Formula; Space group; System; Method; Remark; Work function Φ [eV]
Sc₇Rh₂Se₂; -; (010)-oriented slab, about 14 Å thick, orientation given in the ordered crystal's axes, with ruthenium in place of the outermost rhodium; HSE06 hybrid DFT; doubtful: this k-mesh is coarse for a metal; 3.83
LiScPdGe(110); F-43m; 4.4 Å slab; DFT (PBEsol); -; 3.23
AuAg₄(110); I4/mmm; 8.1 Å slab; DFT (PBEsol); -; 4.45
L10 CoNi(110); -; 8.6 Å slab; DFT (PBEsol); -; 4.86
WPd₄(001); I4/m; 5.7 Å slab; HSE06 hybrid DFT; -; 4.55
Sc₅CoAg₄(101); P4/mmm; 9.6 Å slab; r2SCAN meta-GGA; -; 3.51
BaSrMgPd(11-20); R3m; 11.4 Å slab; DFT (PBEsol); -; 2.78
Co₂AlSi(110); Fm-3m; 7.9 Å slab; BEEF-vdW; -; 5.04